compound  space group  case  functional  remark  total spin-up minus spin-down population of the H atoms [electrons]  total spin-up minus spin-down population of the Hf atoms [electrons]  total spin-up minus spin-down population of the O atoms [electrons]  total spin-up minus spin-down population of the Ta atoms [electrons]
HfO2  Pca21  Ta on Hf's site next to interstitial H, charge -3, spin 1/2, about C1 symmetry  r2SCAN on HSE06 geometries  the electron may be partly the host's own  0.07  0.08  0.23  0.63